DFT results

PET-MAD-S 1.6 (machine-learned potential) run on tetragonal AgCu3Cs4Po4 (I-42m) finished: highest zone-centre vibration of the computed cell = 112.0 cm⁻¹
hybrid DFT (HSE06) run on Ag2Pb2Se3 (C2/m) finished: calculated smallest direct gap = 1.207 eV